Calculated properties

Q: What does HSE06 hybrid DFT give for the Li–Sc complex (Li_{Al}–Sc_{Al}) in AlN (charge -1, spin 1/2, about Cs symmetry, nucleus: Al with 4 N at 1.85 to 1.91 Å, 1.85 Å from the atom with the most spin, mean of 2 alike)?
A: The quadrupole coupling eQVzz/h of ²⁷Al is 5.21 MHz, the field-gradient asymmetry η is 0.50, the net spin on the atom (in its Voronoi cell) is -0.002 electrons, the net s spin on the atom (in its PAW sphere) is -0.003 electrons, the net p spin on the atom (in its PAW sphere) is -0.005 electrons and the net d spin on the atom (in its PAW sphere) is 0.004 electrons.